Computed values

When Ta3W2Co (P4/mmm) is calculated with PBEsol+DMFT, the computed E_gap is 0.00 eV. When ordered Ge2.5Si0.5N4 (F-43m) is calculated with GGA-PBEsol (remark: without LO-TO splitting), the top zone-centre optical mode is 855 cm⁻¹.